Computed values

r2SCAN meta-GGA predicts that YCr$_6$Ge$_6$ (space group No. 38) (remark: metallic, and in good metals electrons carry most of the heat) has a bulk over shear modulus of 1.05, a longitudinal sound speed of 5.31 km/s, a transverse sound speed of 3.44 km/s, a mean sound speed of 3.77 km/s, a Debye temperature of 447 K and a minimum lattice thermal conductivity of 1.1 W/(m K).

r2SCAN meta-GGA gives Ti$_4$N (space group No. 221) (remark: metallic, and in good metals electrons carry most of the heat) a bulk over shear modulus of 1.85, a longitudinal sound speed of 7.71 km/s, a transverse sound speed of 4.32 km/s, a mean sound speed of 4.81 km/s, a Debye temperature of 589 K and a minimum lattice thermal conductivity of 1.5 W/(m K).

r2SCAN meta-GGA gives CaLaCo$_2$ (space group No. 38) (remark: metallic, and in good metals electrons carry most of the heat) a bulk over shear modulus of 1.87, a longitudinal sound speed of 3.50 km/s, a transverse sound speed of 1.96 km/s, a mean sound speed of 2.18 km/s, a Debye temperature of 226 K and a minimum lattice thermal conductivity of 0.50 W/(m K).

r2SCAN+rVV10 gives Sb$_2$Se$_2$S (space group No. 160) a bulk over shear modulus of 1.68, a longitudinal sound speed of 3.44 km/s, a transverse sound speed of 1.98 km/s, a mean sound speed of 2.20 km/s, a Debye temperature of 220 K and a minimum lattice thermal conductivity of 0.47 W/(m K).

r2SCAN meta-GGA gives Ca$_2$MgGeN (space group No. 123) (remark: metallic, and in good metals electrons carry most of the heat) a bulk over shear modulus of 1.29, a longitudinal sound speed of 6.49 km/s, a transverse sound speed of 4.01 km/s, a mean sound speed of 4.42 km/s, a Debye temperature of 487 K and a minimum lattice thermal conductivity of 1.1 W/(m K).

r2SCAN meta-GGA predicts that TlLa$_5$S$_8$ (space group No. 82) has a bulk over shear modulus of 2.13, a longitudinal sound speed of 4.42 km/s, a transverse sound speed of 2.38 km/s, a mean sound speed of 2.65 km/s, a Debye temperature of 271 K and a minimum lattice thermal conductivity of 0.60 W/(m K).

r2SCAN meta-GGA gives ZrRh$_4$Zn$_2$In (space group No. 123) (remark: metallic, and in good metals electrons carry most of the heat) a bulk over shear modulus of 2.46, a longitudinal sound speed of 5.28 km/s, a transverse sound speed of 2.71 km/s, a mean sound speed of 3.04 km/s, a Debye temperature of 366 K and a minimum lattice thermal conductivity of 0.98 W/(m K).

r2SCAN meta-GGA gives Y$_2$NiP$_2$ (space group No. 194) (remark: metallic, and in good metals electrons carry most of the heat) a bulk over shear modulus of 1.79, a longitudinal sound speed of 6.18 km/s, a transverse sound speed of 3.50 km/s, a mean sound speed of 3.89 km/s, a Debye temperature of 433 K and a minimum lattice thermal conductivity of 1.0 W/(m K).

r2SCAN meta-GGA gives tetragonal potassium borohydride a bulk over shear modulus of 1.65, a longitudinal sound speed of 4.90 km/s, a transverse sound speed of 2.84 km/s, a mean sound speed of 3.15 km/s, a Debye temperature of 410 K and a minimum lattice thermal conductivity of 1.1 W/(m K).

r2SCAN meta-GGA predicts that Ca$_3$GaGe$_3$ (space group No. 44) (remark: metallic, and in good metals electrons carry most of the heat) has a bulk over shear modulus of 1.43, a longitudinal sound speed of 5.02 km/s, a transverse sound speed of 3.02 km/s, a mean sound speed of 3.34 km/s, a Debye temperature of 346 K and a minimum lattice thermal conductivity of 0.74 W/(m K).

r2SCAN meta-GGA predicts that Sc3NiCu2Al3 (space group P-62m) (remark: metallic, and in good metals electrons carry most of the heat) has a bulk over shear modulus of 2.31, a longitudinal sound speed of 6.12 km/s, a transverse sound speed of 3.21 km/s, a mean sound speed of 3.59 km/s, a Debye temperature of 422 K and a minimum lattice thermal conductivity of 1.1 W/(m K).

r2SCAN+rVV10 gives Ba$_8$Au$_3$Zn (space group No. 166) (remark: metallic, and in good metals electrons carry most of the heat) a bulk over shear modulus of 2.23, a longitudinal sound speed of 1.92 km/s, a transverse sound speed of 1.02 km/s, a mean sound speed of 1.14 km/s, a Debye temperature of 93 K and a minimum lattice thermal conductivity of 0.17 W/(m K).

r2SCAN meta-GGA predicts that CaMgPt (space group No. 189) (remark: metallic, and in good metals electrons carry most of the heat) has a bulk over shear modulus of 2.09, a longitudinal sound speed of 4.10 km/s, a transverse sound speed of 2.21 km/s, a mean sound speed of 2.47 km/s, a Debye temperature of 264 K and a minimum lattice thermal conductivity of 0.61 W/(m K).

r2SCAN meta-GGA gives GdFe$_2$Si$_2$ (space group No. 139) (remark: metallic, and in good metals electrons carry most of the heat) a bulk over shear modulus of 1.69, a longitudinal sound speed of 5.74 km/s, a transverse sound speed of 3.30 km/s, a mean sound speed of 3.67 km/s, a Debye temperature of 435 K and a minimum lattice thermal conductivity of 1.1 W/(m K).

r2SCAN+rVV10 gives Sr$_6$AlSb$_2$ (space group No. 189) (remark: metallic, and in good metals electrons carry most of the heat) a bulk over shear modulus of 1.91, a longitudinal sound speed of 3.55 km/s, a transverse sound speed of 1.97 km/s, a mean sound speed of 2.20 km/s, a Debye temperature of 196 K and a minimum lattice thermal conductivity of 0.37 W/(m K).

r2SCAN meta-GGA gives DyBi2O4I (space group P4/mmm) a bulk over shear modulus of 1.75, a longitudinal sound speed of 3.87 km/s, a transverse sound speed of 2.20 km/s, a mean sound speed of 2.45 km/s, a Debye temperature of 276 K and a minimum lattice thermal conductivity of 0.66 W/(m K).

r2SCAN meta-GGA predicts that Mg$_3$Hf$_2$In$_3$ (space group No. 47) (remark: metallic, and in good metals electrons carry most of the heat) has a bulk over shear modulus of 1.48, a longitudinal sound speed of 4.41 km/s, a transverse sound speed of 2.63 km/s, a mean sound speed of 2.91 km/s, a Debye temperature of 314 K and a minimum lattice thermal conductivity of 0.71 W/(m K).

r2SCAN meta-GGA predicts that lithium tetrafluoroaurate (space group No. 15) has a bulk over shear modulus of 1.84, a longitudinal sound speed of 2.99 km/s, a transverse sound speed of 1.68 km/s, a mean sound speed of 1.87 km/s, a Debye temperature of 238 K and a minimum lattice thermal conductivity of 0.64 W/(m K).

r2SCAN meta-GGA gives MnCoRhGa (space group No. 216) (remark: metallic, and in good metals electrons carry most of the heat) a bulk over shear modulus of 2.04, a longitudinal sound speed of 5.53 km/s, a transverse sound speed of 3.01 km/s, a mean sound speed of 3.36 km/s, a Debye temperature of 425 K and a minimum lattice thermal conductivity of 1.2 W/(m K).

r2SCAN meta-GGA gives Hf$_2$CrAl$_3$ (space group No. 166) (remark: metallic, and in good metals electrons carry most of the heat) a bulk over shear modulus of 1.25, a longitudinal sound speed of 5.67 km/s, a transverse sound speed of 3.52 km/s, a mean sound speed of 3.88 km/s, a Debye temperature of 449 K and a minimum lattice thermal conductivity of 1.1 W/(m K).

r2SCAN meta-GGA predicts that Ag$_4$TeS$_4$ (space group No. 87) (remark: metallic, and in good metals electrons carry most of the heat) has a bulk over shear modulus of 9.78, a longitudinal sound speed of 3.39 km/s, a transverse sound speed of 1.02 km/s, a mean sound speed of 1.16 km/s, a Debye temperature of 120 K and a minimum lattice thermal conductivity of 0.37 W/(m K).

r2SCAN meta-GGA predicts that Y$_2$IrGe (space group No. 11) (remark: metallic, and in good metals electrons carry most of the heat) has a bulk over shear modulus of 3.13, a longitudinal sound speed of 4.08 km/s, a transverse sound speed of 1.93 km/s, a mean sound speed of 2.17 km/s, a Debye temperature of 229 K and a minimum lattice thermal conductivity of 0.56 W/(m K).

r2SCAN+U predicts that SrCr(PO$_4$)$_2$ (space group No. 12) has a bulk over shear modulus of 1.50, a longitudinal sound speed of 6.43 km/s, a transverse sound speed of 3.82 km/s, a mean sound speed of 4.23 km/s, a Debye temperature of 544 K and a minimum lattice thermal conductivity of 1.5 W/(m K).

r2SCAN meta-GGA gives Zr$_2$MoGe$_6$ (space group No. 21) (remark: metallic, and in good metals electrons carry most of the heat) a bulk over shear modulus of 1.33, a longitudinal sound speed of 5.90 km/s, a transverse sound speed of 3.62 km/s, a mean sound speed of 3.99 km/s, a Debye temperature of 462 K and a minimum lattice thermal conductivity of 1.1 W/(m K).